First-principles data

| Compound | Space group | System | Theory | Remark | Result |
|---|---|---|---|---|---|
| GaTa<sub>4</sub>C<sub>3</sub>(20-21) | P6<sub>3</sub>/mmc | - | r2SCAN | - | E<sub>surf</sub> 2.51 J m⁻² |
| MoScSi | Pnma | - | r2SCAN | - | average volume per atom 16.9 Å³/atom |
| V<sub>5</sub>Ge | P-3c1 | - | r2SCAN | - | enthalpy of formation -0.28 eV atom⁻¹ |
| L12 LuPt3 | Pm-3m | (110) surface | r2SCAN | - | workfunction 4.41 eV |
| SnCuAgTe<sub>3</sub>(001) | P2<sub>1</sub>/m | - | the study of adsorption in HSE06 (starting from r2SCAN+rVV10's structures) | - | hybrid-DFT (HSE06) adsorption energy for *H 0.013 eV; E<sub>ads</sub> of CO (HSE06) -0.07 eV; difference in adsorption energy (H minus CO) at the HSE06 level 0.09 eV |
| Sn<sub>2</sub>Ca<sub>6</sub>O(110) | Fm-3m | - | r2SCAN | - | IP 2.06 eV |
| Be2GeSiN4 | Pc | (011) surface | r2SCAN | may be polar | E<sub>surf</sub> 2.31 J m⁻² |
| Zn<sub>4</sub>Te<sub>3</sub>Se(331) | P-43m | - | r2SCAN | - | E<sub>surf</sub> 0.44 J m⁻² |
| LiCu2F5 | C2/c | - | r2SCAN | - | average volume per atom 10.8 Å³/atom |
| Al<sub>5</sub>As<sub>3</sub>Se<sub>3</sub> | Cm | neutral Al-site vacancy, Al-rich growth conditions | r2SCAN | - | formation energy E<sub>f</sub> 3.40 eV |
| trigonal V<sub>6</sub>C<sub>5</sub> | - | - | r2SCAN | - | compression modulus 251 GPa |
| Pt<sub>5</sub>Mn<sub>2</sub>Ge | Pbam | - | r2SCAN | - | calculated density 16.07 g cm⁻³; decomposition energy (negative if stable) -4 meV per atom; cohesive energy 5.42 eV atom⁻¹; N(E<sub>F</sub>) 0.15 per eV per atom |
| SnAg<sub>2</sub>SrSe<sub>4</sub> | I222 | - | HSE06+D3 | - | calculated smallest valence-to-conduction band separation at the same k-point 1.10 eV; calculated electronic band gap E<sub>g</sub> with SOC included 0.49 eV; calculated density 6.02 g cm⁻³; decomposition energy (negative if stable) 25 meV per atom |
| orthorhombic BaSiO<sub>3</sub> | - | Co interstitial | r2SCAN | - | binding energy E<sub>b</sub> of one inserted Co atom -3.93 eV; effective volume of one added cobalt atom 25.9 Å³; total magnetic moment of the cell with one extra Co atom relative to the pristine cell 1 μ_B |
| AlCu<sub>5</sub>Pd<sub>4</sub> | P-1 | - | r2SCAN | - | magnetic moment 0.00 Bohr magnetons per atom |
| Mg<sub>3</sub>CuO<sub>4</sub> | Pm-3m | - | r2SCAN | the magnetic order is undecided | magnetic moment 0.00 Bohr magnetons per atom |
| AgHf<sub>2</sub>N | P6<sub>3</sub>/mmc | - | r2SCAN | - | average volume per atom 16.0 Å³/atom |
| Ti2Ta2Ni2C | I-4m2 | - | r2SCAN | - | compression modulus 212 GPa |
| InTe<sub>2</sub>Se(001) | P2<sub>1</sub>/m | - | r2SCAN+rVV10 | - | workfunction 4.83 eV |
| NiSnB<sub>2</sub>O<sub>6</sub>(10-14) | R-3 | - | r2SCAN | - | IP 6.82 eV |
| YSr<sub>5</sub>O<sub>6</sub>(001) | C2/m | - | r2SCAN | on (001), nearest to O and Sr | r2SCAN activation energy for H<sub>2</sub> dissociation from the gas phase 0.19 eV; TS energy for H<sub>2</sub> bond scission calculated with the r2SCAN meta-GGA 0.19 eV |
| GaCd<sub>2</sub>AgO<sub>4</sub> | I-42m | - | HSE06 | - | calculated smallest valence-to-conduction band separation at the same k-point 1.26 eV |
| spinel Fe<sub>2</sub>ZnO<sub>4</sub> | Fd-3m | - | r2SCAN | - | magnetic moment 0.00 Bohr magnetons per atom |
| Cu<sub>4</sub>Sr<sub>3</sub>Ge<sub>4</sub>(013) | Immm | - | r2SCAN | - | workfunction 2.48 eV |